Computed values

NiCo$_5$Sc$_2$B (I4mm)
functional: r²SCAN
maximum local magnetic moment: 1.03 Bohr magnetons
μ_0M_s: 0.42 T
absolute DOS spin polarization at E$_F$: 86 %
lowest energy among non-FM spin configurations, referenced to FM: 25.2 meV per magnetic atom

ZnZr$_5$ScSb (C2)
functional: r2SCAN+rVV10
remark: the magnetic order is undecided
maximum local magnetic moment: 0.19 Bohr magnetons
μ_0M_s: 0.00 T
absolute DOS spin polarization at E$_F$: 0.00 %
lowest energy among non-FM spin configurations, referenced to FM: -1 meV per magnetic atom

L12 GaFe$_3$
functional: r²SCAN
maximum local magnetic moment: 2.60 Bohr magnetons
μ_0M_s: 1.76 T
absolute DOS spin polarization at E$_F$: 48 %
lowest energy among non-FM spin configurations, referenced to FM: 155 meV per magnetic atom
observed: GaFe3 (Fm-3m): ordered moment 1.5 μB (for Fe, 298 K, site A)

Mn4Pd9In3 (I4/mmm)
functional: r²SCAN
maximum local magnetic moment: 4.25 Bohr magnetons
μ_0M_s: 0.00 T
absolute DOS spin polarization at E$_F$: 0.00 %
lowest energy among non-FM spin configurations, referenced to FM: -14.2 meV per magnetic atom